Calculated properties

compound & space group & case & method & result \\
\hline
A15 RhCr3 & Pm-3n & - & PBEsol+DMFT & largest lasting moment of a d shell in the paramagnet 0.557 μB; largest instantaneous moment of a d shell 2.114 μB \\
MgSc2MoO6 & R3 & Sb substituting for Mg, 1 in 4 & PBEsol+DMFT & largest lasting moment of a d shell in the paramagnet 2.616 μB; largest instantaneous moment of a d shell 2.829 μB \\
Ga2V6CN & C2/m & - & PBEsol+DMFT & largest lasting moment of a d shell in the paramagnet 0.260 μB; largest instantaneous moment of a d shell 1.870 μB; mass enhancement of the quasiparticles 1.341 \\
barium strontium titanium selenide BaSrTiSe4 & P21/m & Zr_Ti defect, 1/4 substitution & PBEsol+DMFT & largest lasting moment of a d shell in the paramagnet 0.000 μB; largest instantaneous moment of a d shell 1.463 μB \\
intermetallic FeGa4Al & I4/mcm & - & PBEsol+DMFT & largest lasting moment of a d shell in the paramagnet 0.491 μB; largest instantaneous moment of a d shell 1.723 μB \\
manganese iodide MnI4 & P-1 & V_I^{×} defect (1-fold site), 30-site supercell & PBEsol+DMFT & largest lasting moment of a d shell in the paramagnet 4.318 μB; largest instantaneous moment of a d shell 4.400 μB \\
intermetallic SrRhZn & - & (100)-oriented slab, around 9 Å in thickness, indices relative to the ordered structure's axes & PBEsol+DMFT & largest lasting moment of a d shell in the paramagnet 0.029 μB; largest instantaneous moment of a d shell 0.965 μB; mass enhancement of the quasiparticles 1.038 \\
nickel telluride NiTe & I4/m & (100) surface, 4.5 Å thick film & PBEsol+DMFT & largest lasting moment of a d shell in the paramagnet 0.316 μB; largest instantaneous moment of a d shell 1.012 μB; mass enhancement of the quasiparticles 1.657 \\